DFT results

We ran r2SCAN+U on titanium oxide (Ti4O5) (I4/m) and found that its ⟨q_Bader⟩(Ti) is 1.79 e and its ⟨q_Bader⟩(O) is -1.43 e.